Calculated properties

Crystal, Symmetry, Case, Method, Result
hexagonal tantalum diboride, -, spin-orbit: if heavy, "Eliashberg theory (on r2SCAN's linear response, with PBEsol's spin-orbit correction)", "superconducting transition temperature from isotropic Eliashberg theory 15.0 K; r2SCAN superconducting critical temperature from the anisotropic Eliashberg equations with any spin–orbit coupling (SOC) correction applied 15.6 K; λ 1.14; ω_log (r2SCAN, with any SOC correction) 19.0 meV; r2SCAN electronic specific heat coefficient γ, including any spin-orbit correction 4.65 mJ/(mol K²); London magnetic penetration depth of the defect-free crystal (r2SCAN plus any SOC correction) 32 nm"
Ta4N5, I4/m, -, isotropic Eliashberg theory in PBEsol, superconducting transition temperature from isotropic Eliashberg theory 5.0 K